First-principles data

Q: What does r²SCAN+rVV10 with HSE06 band edges give for the rhombohedral LiCoO2 (10-14)/tetragonal Ba2ZnN2 (001) heterojunction?
A: The ΔE_v (LiCoO2 relative to Ba2ZnN2) is -2.06 eV and the ΔE_c (LiCoO2 relative to Ba2ZnN2) is 1.01 eV.

Task: estimate the r²SCAN+rVV10 with HSE06 band edges result for the cubic Y3Al5O12 (110)/orthorhombic LaLuO3 (001) heterojunction.
Answer: ΔE_v (Y3Al5O12 relative to LaLuO3) -0.82 eV and ΔE_c (Y3Al5O12 relative to LaLuO3) -1.13 eV

Task: estimate the r²SCAN+rVV10 with HSE06 band edges result for the tetragonal HfSiO4 (100)/cubic GeTe (110) heterojunction.
Answer: ΔE_v (HfSiO4 relative to GeTe) -4.72 eV and ΔE_c (HfSiO4 relative to GeTe) 2.29 eV

Q: What does r²SCAN+rVV10 with HSE06 band edges give for the cubic Ba2MgWO6 (110)/cubic KBr (110) heterojunction?
A: The ΔE_v (Ba2MgWO6 relative to KBr) is 0.32 eV and the ΔE_c (Ba2MgWO6 relative to KBr) is -0.91 eV.

Q: What does r²SCAN+rVV10 with HSE06 band edges give for the orthorhombic TlI (010)/SiC (111)B [F-43m] heterojunction?
A: The ΔE_v (TlI relative to SiC) is -0.16 eV.

Task: estimate the r²SCAN+rVV10 with HSE06 band edges result for the rhombohedral RbYS2 (10-14)/monoclinic La2SiO5 (010) heterojunction.
Answer: ΔE_v (RbYS2 relative to La2SiO5) 1.80 eV and ΔE_c (RbYS2 relative to La2SiO5) -1.22 eV

Task: estimate the r²SCAN+rVV10 with HSE06 band edges result for the cubic AgI (100)/orthorhombic Ca2Si (100) heterojunction.
Answer: ΔE_v (AgI relative to Ca2Si) -1.18 eV and ΔE_c (AgI relative to Ca2Si) 0.42 eV

Task: estimate the r²SCAN+rVV10 with HSE06 band edges result for the orthorhombic BaMgF4 (010)/orthorhombic Sr2Ta2O7 (010) heterojunction.
Answer: ΔE_v (BaMgF4 relative to Sr2Ta2O7) -2.79 eV and ΔE_c (BaMgF4 relative to Sr2Ta2O7) 2.32 eV